Q: What does r²SCAN+U give for K3CeCl6 (R-3, rhombohedral)?
A: The cell volume per atom is 34.8 A^3/atom.

Q: What does r2SCAN meta-GGA give for Sc6Rh5Au (Cmmm, orthorhombic)?
A: The cell volume per atom is 17.0 A^3/atom.

Q: What does r2SCAN meta-GGA give for Li2PuF6 (P-31m, trigonal)?
A: The cell volume per atom is 11.9 A^3/atom.

Task: estimate the r2SCAN meta-GGA result for Hg2Tl6Sb (P-62m, hexagonal).
Answer: cell volume per atom 30.7 A^3/atom

Task: estimate the r2SCAN meta-GGA result for Ti4AgZn (P4/mmm, tetragonal).
Answer: cell volume per atom 16.6 A^3/atom

Q: What does r²SCAN+rVV10 give for FrNbBr6 (C2/c)?
A: The cell volume per atom is 33.1 A^3/atom.

Q: What does r²SCAN+rVV10 give for CsRbGeSe3 (C2/m)?
A: The cell volume per atom is 35.2 A^3/atom.

Q: What does r2SCAN meta-GGA give for RhPd2Pt2 (R-3m, rhombohedral)?
A: The cell volume per atom is 14.9 A^3/atom.